First-principles data

PbC6 in P6/mmm
functional: DFT (PBE)
theoretical density: 3.850 g/cm³
avg. NN distance r_NN: 1.800 angstrom
lattice constant a: 4.249 angstrom
c-axis lattice parameter: 7.706 angstrom
average of the 18 shortest interatomic distances from the Pb site: 4.153 angstrom

VTaNb2N4 in P3m1, P3m1 order with 14% unlike pairs
functional: r2SCAN meta-GGA
theoretical density: 9.527 g/cm³
avg. NN distance r_NN: 2.179 angstrom
lattice constant a: 2.907 angstrom
c-axis lattice parameter: 22.57 angstrom